First-principles data

[HSE06 hybrid DFT] LaAu4Ga3 (space group P4/mmm, #123), neutral gold interstitial (Au(i)), 32 atoms/cell: DOS within ~0.4 eV of E_F = 0.334 states/eV per atom
[WC] SrGeF (11-20) surface (space group R-3m, #166), t_film = 8.1 Å: VBM depth below vacuum = 2.88 eV
[DFT (PBEsol)] NbW4Mo (space group Cmm2), (010) surface, 13.4 Å film: specific surface energy = 3.31 J m⁻²
[EAM (force field)] Au6Cu5 (space group Immm): minimum optical phonon frequency ω_min at the Γ point (imaginary modes negative) = 34.34 cm^-1
[HSE06 hybrid DFT] Au5Sb3 (space group Pmm2, #25), neutral gold antisite on the antimony site (Au(Sb)) (site 3 of 3), 32 atoms/cell (remark: doubtful): DOS within ~0.4 eV of E_F = 0.272 states/eV per atom
[PBEsol+DMFT] ScFeAl2 (space group P4/mmm), neutral Sc-on-Al antisite, 32-atom cell: largest screened d-shell local moment in the paramagnetic phase = 0.325 μB, max. instantaneous d moment = 1.662 μB
[HSE12] monoclinic ZnAs2 (001) surface, t_film = 7.8 Å: VBM depth below vacuum = 5.17 eV
[HSE06 hybrid DFT] Hf6C5 (space group R-3m), Nb substituting for Hf (site 2 of 3), 1 in 18: DOS within ~0.4 eV of E_F = 0.317 states/eV per atom